MACE-MPA-0 (machine-learned potential) gives Ca$_{2}$WTeO$_{8}$ (space group I-4, tetragonal) (under biaxial strain of -3% in the (100) plane, other dimensions fixed) an E$_{strain}$ of 13.79 meV/atom and an average in-plane normal stress (+ tensile, − compressive) of -5.740 GPa.
GGA-PBE predicts that La$_{4}$Zr$_{3}$O$_{12}$ (space group R-3, rhombohedral) ((10-10) plane strained biaxially by +1.6%) has an E$_{strain}$ of 4.433 meV/atom and an average in-plane normal stress (+ tensile, − compressive) of 3.326 GPa.
MACE-MPA-0+D3(BJ) (machine-learned potential) gives Mo$_{2}$Se$_{3}$Te (space group P3m1, trigonal) ((0001) plane strained biaxially by -2%) an E$_{strain}$ of 9.000 meV/atom and an average in-plane normal stress (+ tensile, − compressive) of -3.546 GPa.
GGA-PBE predicts that AgInBr2 (space group P-3m1) (+1.5% biaxial strain in the (0001) plane) has an E$_{strain}$ of 0.963 meV/atom and an average in-plane normal stress (+ tensile, − compressive) of 0.404 GPa.
DFT-LDA gives InGaSb2 (space group P3m1) (-2.4% uniaxial strain along [11-20]) an E$_{strain}$ of 3.926 meV/atom and a stress along the uniaxial loading direction (positive for tension) of -1.774 GPa.
GGA-PBE predicts that BaTiO3 (space group Amm2) (-4.5% biaxial strain in the (010) plane) has an E$_{strain}$ of 57.14 meV/atom and an average in-plane normal stress (+ tensile, − compressive) of -16.35 GPa.
GGA-PBEsol predicts that In$_{3}$Ga$_{2}$Al$_{2}$As$_{7}$ (space group R3m, rhombohedral) ((0001) plane strained biaxially by -0.5%) has an E$_{strain}$ of 0.563 meV/atom and an average in-plane normal stress (+ tensile, − compressive) of -0.678 GPa.
GGA-PBEsol predicts that Ba$_{2}$ZrTiO$_{6}$ (space group Fm-3m, cubic) ((110) plane strained biaxially by -0.8%) has an E$_{strain}$ of 2.080 meV/atom and an average in-plane normal stress (+ tensile, − compressive) of -2.852 GPa.
SevenNet-0 (machine-learned potential) gives L10 iron platinum ((001) plane strained biaxially by -0.5%) an E$_{strain}$ of 0.544 meV/atom and an average in-plane normal stress (+ tensile, − compressive) of -1.264 GPa.
MACE-MPA-0 (machine-learned potential) gives AuNiO$_{2}$ (space group P6$_{3}$/mmc, hexagonal) (uniaxial strain ∥ [1-100]: +1.5%) an E$_{strain}$ of 0.816 meV/atom and a stress along the uniaxial loading direction (positive for tension) of 1.449 GPa.
MACE-MPA-0+D3(BJ) (machine-learned potential) predicts that α-cristobalite SiO2 (space group P41212) (-1% uniaxial strain along [001]) has an E$_{strain}$ of 0.227 meV/atom and a stress along the uniaxial loading direction (positive for tension) of -0.531 GPa.
MACE-MPA-0 (machine-learned potential) gives alpha-diplatinum silicide ((110) plane strained biaxially by +2.4%) (remark: doubtful) an E$_{strain}$ of 11.81 meV/atom and an average in-plane normal stress (+ tensile, − compressive) of 5.189 GPa.
GGA-PBE predicts that Cd6SSe5 (space group P3m1) (+3.38% shear strain between [0001] and [11-20]) has an E$_{strain}$ of 1.351 meV/atom and a shear stress τ of 0.434 GPa.
r2SCAN meta-GGA predicts that Mg$_{3}$ZnTe$_{4}$ (space group Cmmm, orthorhombic) (uniaxial strain ∥ [001]: +3%) has an E$_{strain}$ of 5.229 meV/atom and a stress along the uniaxial loading direction (positive for tension) of 2.115 GPa.
PBEsol+D3(BJ) predicts that CaBe$_{2}$CS (space group P3m1, trigonal) ((0001) plane strained biaxially by +3.6%) has an E$_{strain}$ of 24.23 meV/atom and an average in-plane normal stress (+ tensile, − compressive) of 8.204 GPa.
SevenNet-l3i5 (machine-learned potential) predicts that a sheet of HfVS4 (+1.6% uniaxial strain in its plane, at right angles to a shortest lattice vector) has an E$_{strain}$ of 1.350 meV/atom and a uniaxial stress as force per unit width (positive for tension) of 0.792 N/m.
PET-MAD-S 1.6 (machine-learned potential) predicts that Si$_{5}$GeN$_{8}$ (space group Pm, monoclinic) (uniaxial strain ∥ [010]: -2.4%) has an E$_{strain}$ of 9.877 meV/atom and a stress along the uniaxial loading direction (positive for tension) of -12.29 GPa.
MACE-MPA-0 (machine-learned potential) gives PdNiSi$_{2}$ (space group P2$_{1}$/m, monoclinic) ((001) plane strained biaxially by +1%) an E$_{strain}$ of 1.745 meV/atom and an average in-plane normal stress (+ tensile, − compressive) of 2.048 GPa.
MACE-MPA-0 (machine-learned potential) gives NiCr2Se4 (space group Fd-3m) (-1.5% uniaxial strain along [001]) an E$_{strain}$ of 0.952 meV/atom and a stress along the uniaxial loading direction (positive for tension) of -1.022 GPa.
GFN1-xTB (tight binding) gives SiGe (space group P6$_{3}$mc, hexagonal) ((11-20) plane strained biaxially by -4.5%) an E$_{strain}$ of 40.13 meV/atom and an average in-plane normal stress (+ tensile, − compressive) of -5.739 GPa.
Stillinger-Weber (force field) gives CdZnS$_{2}$ (space group Cm, monoclinic) (sheared by +1.8% between the [100] and [010] axes) an E$_{strain}$ of 0.736 meV/atom and a shear stress τ of 0.592 GPa.
PET-OMat-S (machine-learned potential) predicts that RbGaO$_{2}$ (space group Fd-3m, cubic) ((001) plane strained biaxially by -2%) has an E$_{strain}$ of 2.351 meV/atom and an average in-plane normal stress (+ tensile, − compressive) of -1.002 GPa.
PET-OMat-S (machine-learned potential) predicts that WTi$_{3}$Si$_{3}$Ge (space group Pm, monoclinic) ((001) plane strained biaxially by +2.4%) has an E$_{strain}$ of 11.39 meV/atom and an average in-plane normal stress (+ tensile, − compressive) of 4.424 GPa.
MACE-MPA-0+D3(BJ) (machine-learned potential) predicts that MoTeSe (space group R3m) (+3% biaxial strain in the (0001) plane) has an E$_{strain}$ of 17.47 meV/atom and an average in-plane normal stress (+ tensile, − compressive) of 4.195 GPa.